Computed values

formula	system	theory	remark	result
SiH₃F(a) → SiH₃(a) + F(a) on the Mo(110) facet	-	r2SCAN+rVV10//rev-vdW-DF2	the same calculation in rev-vdW-DF2 missed its lab check; it probably has a faster way to split	energy barrier for the surface reaction from the adsorbed initial state 1.53 eV; transition-state level on the energy profile, with the gas-phase reactant as zero -1.32 eV
reaction RuO(cymene)* → RuO* + cymene* on Ru(10-15)	cymene: p-cymene	optB88-vdW//rev-vdW-DF2	the same calculation in rev-vdW-DF2 missed its lab check; a bond is so stretched that an adsorbate may be little more than its pieces; the path may not begin at the reactant's pose	energy barrier for the surface reaction from the adsorbed initial state 0.13 eV